Calculated properties

Task: estimate the GGA-PBEsol result for monoclinic Ta₃NbO₁₀ (No. 8) (biaxially strained by +1.5% in the (100) plane, cell otherwise fixed) (remark: doubtful).
Answer: electron effective mass 0.44 m_e